1. Al3CoPtRh3 (P4mm, No. 99): WC (remark: doubtful) density of states within about 0.2 eV of the Fermi energy 0.723 states/eV per atom
2. ordered In4.5Ga0.5Pb (P4/mmm, No. 123), under biaxial strain of +1.5% in the (010) plane: r²SCAN density of states within about 0.4 eV of the Fermi energy 0.469 states/eV per atom
3. AlLiF6 (Fm-3m): GGA-PBEsol volume per atom 13.2 Å^3/atom
4. CaZrWO6 (P312): PET-OMat-S (machine-learned potential) softest optical mode frequency at q = 0 (negative if unstable) 62.39 cm^-1